With HSE, we obtain for FeCs2BrF6 (space group I4/mmm) (ferromagnetic order) a calculated bandgap of 3.0 eV. With GGA-PBEsol, we obtain for AuCoTi2 (space group P4/mmm) (remark: doubtful: it relaxed to a cell whose proportions differ from the given one's by over 8%) a calculated bandgap of 0.0 eV.